Compound; Space group; Case; Functional; Result
MoZnBa2O6; #225; -; HSE12s; average volume per atom 13.1 Å^3/atom
Sc5Ge3; #193; (0001)-plane biaxial strain: +3%, cell clamped out of plane; r2SCAN; "average distance from each atom to its closest neighbor 2.823 Å; d_min(Ge–first shell) 2.789 Å; maximum distance from Ge to its first-shell neighbors 3.455 Å"